- TlCuThSe₃ (space group Cmcm), chromium at the copper position: r2SCAN+rVV10 with HSE06 band edges spectral width of the emission at T = 300 K (e⁻ capture, initial q = +1) 0.33 eV
- Hf(SeO₃)₂ (space group R3): r2SCAN+rVV10 energy of exfoliation 15.5 meV/Å², E_exf 38 meV/atom, monolayer ionization potential 6.23 eV